| Formula | System | Theory | Remark | Rh 3d5/2 core-level binding energy relative to E_F (calibrated against one experimental peak) [eV] | Rh 3d5/2 BE shift from the substrate signal [eV] |
|---|---|---|---|---|---|
| clean Rh(111) surface | surface Rh atom (bonded to 9 Rh, and to Cl of the adsorbate; level with the adsorbate-free surface's top heavy atom; one of 5 alike) beside reacted GaCl3 (split into ClGa (on Rh) and 2 × Cl (on Rh)), adsorbed at a surface density of 1.01 × 10¹⁴ per cm² | RPBE ΔSCF on r²SCAN+rVV10 geometries | its lab check passed, but had no case like this; other products may be lower | 306.92 | -0.30 |